With r²SCAN, we obtain for CaNb2O3(PO4)2 (C2/c, monoclinic) (temp. 300 K) a lattice thermal conductivity of 3.0 W/(m K), an isotopically pure lattice thermal conductivity of 3.0 W/(m K), a lattice thermal conductivity in 100 nm grains of 2.5 W/(m K), a lattice thermal diffusivity of 1.4 mm²/s, an isochoric heat capacity of 2.15 MJ/(m³ K) and a heat capacity weighted anharmonic linewidth percent of frequency of 2.6. With r²SCAN, we obtain for Na2S2O3 (P21/c, monoclinic) an isochoric specific heat at 298 K of 0.832 J/(g K). Calculations on ordered CuIn0.5Ga0.5S2 (I-4, tetragonal) with r²SCAN yield a band gap's slope at 300 K (by thermal expansion) of -0.11 meV/K, a band gap's zero point shift (by thermal expansion) of -27 meV and a band gap's shift at 300 K (by thermal expansion) of -46 meV. With r2SCAN+SOC, we obtain for TaSe3 (P21/m) (remark: The undoped crystal's own electrons and holes change the coefficient by 10 μV/K or more up to 10²⁰ per cm³ at 300 K, up to 10²¹ at 600 K and up to 10²¹ at 900 K, and the second set's often at heavier doping and lower temperature too. Those values hang on the overlap, and on giving electrons and holes the same relaxation time. r2SCAN can close a real gap. HSE06 gives these bands no gap) a undoped conductivity over relaxation time (third, 300 K) of 6.0 ×10¹⁸ per Ω m s, a undoped conductivity over relaxation time (third, 600 K) of 8.1 ×10¹⁸ per Ω m s and a undoped conductivity over relaxation time (third, 900 K) of 9.3 ×10¹⁸ per Ω m s. With r2SCAN and r2SCAN+rVV10, we obtain for IrBr3 (C2/m, monoclinic) a static dielectric constant of 5.9. Calculations on electrons in the conduction band of In2HfS3 (P21/m, monoclinic) with HSE06+SOC yield a Seebeck coefficient at 600 K (doping 1e+18 per cm³) of -30 μV/K, a Seebeck coefficient at 600 K (doping 1e+19 per cm³) of -94 μV/K, a Seebeck coefficient at 600 K (doping 1e+20 per cm³) of -151 μV/K and a Seebeck coefficient at 600 K (doping 1e+21 per cm³) of -50 μV/K. With r2SCAN+SOC, we obtain for electrons in the conduction band of ZnTa2O6 (Imm2, orthorhombic) a highest power factor over relaxation time (300 K) of 21 ×10¹⁰ W/(m K² s), a highest power factor over relaxation time (600 K) of 43 ×10¹⁰ W/(m K² s) and a highest power factor over relaxation time (900 K) of 62 ×10¹⁰ W/(m K² s). Calculations on AlSnO3 (P-31m, trigonal) with r²SCAN yield a mean phonon frequency (Al) of 425 cm-1, a mean phonon frequency (Sn) of 188 cm-1 and a mean phonon frequency (O) of 492 cm-1. Calculations on Hf2NbC3 (P-3m1, trigonal) with r²SCAN yield a rms displacement at 298 K (Hf, c) of 0.049 Å, a rms displacement at 298 K (Hf, perpendicular to c) of 0.047 Å, a rms displacement at 298 K (Nb, c) of 0.049 Å, a rms displacement at 298 K (Nb, perpendicular to c) of 0.057 Å, a rms displacement at 298 K (C, c) of 0.058 Å and a rms displacement at 298 K (C, perpendicular to c) of 0.058 Å. With r²SCAN, we obtain for Ca2Cu2HfS5 (C2/m) (at 300 K) a cubic forces at classical thermal displacements percent of harmonic of 22, a four phonon percent of heat carrying phonons scattering of 12 and a tunnelling percent of conductivity of 14. Calculations on ordered Mg0.75Zn0.25O (R-3m, rhombohedral) (temp. 600 K) with r²SCAN yield a frequency below which heat is carried (50%) of 177 cm-1 and a frequency below which heat is carried (90%) of 421 cm-1. Calculations on MnInGaS4 (R3m, rhombohedral) (temp. 600 K) with r2SCAN+rVV10 yield a median free path (heat carriers) of 15 nm, a median speed (heat carriers) of 2.1 km/s and a median lifetime (heat carriers) of 6.6 ps.